{"formula": "CsScBr2Cl", "sg": "P4/mmm", "case": "+0.75% biaxial strain in the (110) plane", "xc": "rev-vdW-DF2", "DOS within ~0.2 eV of EF [states/eV per atom]": 0.588, "energy relative to the unstrained structure [meV/atom]": 0.437, "⟨σ∥⟩ (tension positive) [GPa]": 0.442}
{"formula": "Ni₄PdIrFe₂", "sg": "Pmmm", "xc": "DFT (PBEsol)", "calculated density [g/cm^3]": 11.37, "average nearest-neighbor distance [Å]": 2.488, "unit-cell parameter a [Å]": 3.657, "unit-cell parameter b [Å]": 3.710, "lattice parameter c [Å]": 6.943, "average distance from the Ir site to its 12 nearest neighbors [Å]": 2.602}